At the DFT (r2SCAN) level, Ba3SiBr2 (Immm) shows an E_form of -1.6 eV atom⁻¹.
At the DFT-PBEsol level, BeCd3SeTe3 (P3m1) shows an E_form of -0.3 eV atom⁻¹.
At the DFT-PBEsol level, ScInSi2 (P-3m1) shows an E_form of -0.2 eV atom⁻¹.
At the DFT (r2SCAN) level, CaRhH6 (R-3m) shows an E_form of -0.2 eV atom⁻¹.
According to PET-OMat-S (machine-learned potential), NaCsTeSe (P3m1) has an E_form of -0.8 eV atom⁻¹.
At the DFT (r2SCAN) level, ZrHfGe2O8 (Cm) shows an E_form of -2.7 eV atom⁻¹.
According to rVV10, CI3F3Sn (C2/m) has an E_form of -1.1 eV atom⁻¹.
According to DFT (LDA), VKCs2Br6 (Fm-3m) (FM ordering) (remark: doubtful: it includes the strain energy of another functional's geometry) has an E_form of -1.8 eV atom⁻¹.